First-principles data

- monoclinic HfO2 (space group P21/c), Ca on Hf's site next to Nb on Hf's site, charge -2, spin 1/2, about C1 symmetry, nucleus: Hf with 7 O at 2.04 to 2.24 Å, 3.59 Å from the atom with the most spin: PBEsol on HSE06 geometries (remark: hardly checked against measurements for such a metal; the isotropic part lacks core polarization) Hf-177 isotropic HFCC 5.00 MHz, ¹⁷⁷Hf dipolar HFC A_dip (A∥ = A_iso + 2A_dip) 0.23 MHz
- HZO (space group Pc), Sc_Hf, polar orthorhombic phase, Hf and Zr in alternate (001) planes, charge 0, spin 1/2, about C1 symmetry, nucleus: Hf with 7 O at 2.03 to 2.25 Å, 2.25 Å from the atom with the most spin: HSE06 (remark: a lower, rearranged state exists; the isotropic part lacks core polarization) Hf-177 isotropic HFCC -15.1 MHz, ¹⁷⁷Hf dipolar HFC A_dip (A∥ = A_iso + 2A_dip) -0.70 MHz